Calculated properties

## BaCr2F8 (I422)
PBE+U results
ΔE<sub>f</sub>: -3.14 eV atom⁻¹

## Ga<sub>4</sub>PAs<sub>2</sub>Sb (Cm)
DFT-PBEsol results
ΔE<sub>f</sub>: -0.25 eV atom⁻¹

## ScPb2TaO6 (P4/mmm)
DFT-PBE results
ΔE<sub>f</sub>: -2.34 eV atom⁻¹

## YAg<sub>2</sub>P<sub>2</sub> (I4/mmm)
DFT-PBE results
remark: doubtful: it includes the strain energy of another functional's geometry
ΔE<sub>f</sub>: -0.44 eV atom⁻¹